Calculated properties

* C1 Nb2 Si1 [P63/mmc]: r²SCAN density ρ 6.745 g/cm3, mean NN distance 2.324 angstrom, unit-cell parameter a 3.227 angstrom, cell parameter along the c axis 12.33 angstrom, average of the 12 shortest interatomic distances from the Si site 2.939 angstrom